{"compound": "Tl3La2CeS6", "space_group": "C2/m", "method": "r2SCAN+rVV10", "site moments (Ce) [μB]": 0.99}
{"compound": "Zn3MnCr8Te16", "space_group": "R3m", "method": "r2SCAN+rVV10", "site moments (Mn) [μB]": 4.23}
{"compound": "Rb3VF6", "space_group": "C2/m", "method": "r2SCAN+U", "site moments (V) [μB]": 1.55}
{"compound": "CsAg2HgF8", "space_group": "P-1", "method": "DFT (r2SCAN)", "site moments (Ag) [μB]": 0.27}